First-principles data

When an In atom (bonded to 6 O; 3.09 Å from the defect) at interstitial H (charge -1; as a hydroxyl; nearest metals Zn at 2.6 Å, In at 2.8 Å, Ga at 2.9 Å, Ga at 2.9 Å and In at 3.1 Å) in reduced-density amorphous InGaZnO₄ (ρ = 5.53 g cm⁻³) is calculated with r2SCAN (remark: not checked against measurements; a learned potential made the glass; it may ionize in a larger cell; metals trap two of the electrons, and in HSE06 such forms are almost never as stable as charge +1; without the cell's charged background, about 0.2 eV higher per unit of positive charge; with the core hole its sign may differ), the initial-state In 1s binding-energy shift (relative to its element's mean in the defect-free film) is -0.12 eV and the initial-state In 1s binding-energy shift (relative to the same atom without the defect) is 0.06 eV.
We ran PBEsol on HSE06 geometries on the As–C complex (As_Si–C_O) in low quartz (SiO₂) (charge 0, spin 1/2, about C1 symmetry, nucleus: Si with 3 O at 1.60 to 1.63 Å and 1 C at 1.85 Å, 1.85 Å from the atom with the most spin) and found that its net spin on the atom (in its Voronoi cell) is 0.029 electrons.